DFT results

compound, symmetry, system, method, remark, result, measured
YLaMg4, F-43m, -1.5% (110) biaxial strain, r2SCAN+rVV10, -, density of states within about 0.2 eV of the Fermi energy 0.907 states/eV per atom, -
Al3In4NP6, R3m, -, DFT-HSE06, -, mean atomic volume 22 Å³/atom, -
Ta2Si, P-3m1, -1% biaxial strain in the (10-10) plane, HISS, -, calculated electronic band gap 0.0 eV, "unstrained Ta2Si (I4/mcm): band gap 0 eV (metallic, no gap)"
Al2In2N3P, C2, -, DFT-PBEsol, -, E_f -0.5 eV/atom, -
ordered Sc0.5Al0.5N, P4/mmm, at p = 4.5 GPa, DFT (LDA), -, mean atomic volume 9 Å³/atom, -
Bi2SbAsSe2Te4, Pm, -, PET-OMAD-S+D3(BJ) (machine-learned potential), -, bulk modulus B0 48 GPa, -
HgCs2GeS4, C2, lattice parameters set to Cs2HgSnS4 values, DFT-r2SCAN, -, static k value 10, -
Ca2YGa3, P4/mmm, -, optB88-vdW, -, E_f -0.6 eV/atom, -
Mo6Ta4TiZr, C2/m, at p = 7.5 GPa, DFT-HSE06, -, lowest optical phonon frequency at Γ (imaginary shown as negative) 108.2 cm⁻¹, -
ZrWS4, P-6m2, -, vdW-DF-cx, -, E_f -1.2 eV/atom, -
Sn3S2Se4, Cm, +0.5% (001) biaxial strain, HSE06+D3(BJ), -, calculated electronic band gap 1.5 eV, -
AgYSe2, C2/m, -0.5% (010) biaxial strain, DFT-r2SCAN, -, ΔE vs. the undeformed cell 0.322 meV per atom; avg. in-plane stress (+ = tension) -0.399 GPa, -
BaSiTe3, P-1, -, DFT-r2SCAN, -, calculated electronic band gap 1.4 eV, -
Rb2ZnF6, Fm-3m, -, DFT-HSE06, "doubtful: a missing or small moment may come from starting with too little spin, or none", calculated electronic band gap 0.0 eV, -
LaAlSi, P-6m2, -, AM05+SOC, -, mean atomic volume 22 Å³/atom, -
At2I, C2, -, r2SCAN+D3(BJ), without LO-TO splitting, top zone-centre optical mode 127 cm⁻¹, -
InAlGa2As4, Amm2, -, DFT-r2SCAN, -, calculated electronic band gap 0.8 eV, -
Zn3PbTeSe3, Pm, -, MACE-MPA-0 (machine-learned potential), -, mean atomic volume 28 Å³/atom, -
AlGa5N6, P3m1, -, RPA@r2SCAN, -, E_f -0.8 eV/atom, -
LiRh2Zr, P4/mmm, -, DFT-HSE06, without LO-TO splitting, top zone-centre optical mode 451 cm⁻¹, -
MgCaY2Cs2Se6, Amm2, -, DFT-PBEsol, -, calculated electronic band gap 2.1 eV, -
In2Zn2Ag2Te3Se3, P1, -, r2SCAN+D4+SOC, doubtful: it includes the strain energy of another functional's geometry, E_f -0.5 eV/atom, -
Ti3NbAl2, P-3m1, -, RPA@r2SCAN, -, E_f -0.3 eV/atom, -
Zn2Au2Pd, R-3m, at p = 4.5 GPa, SevenNet-0 (machine-learned potential), -, mean atomic volume 15 Å³/atom, -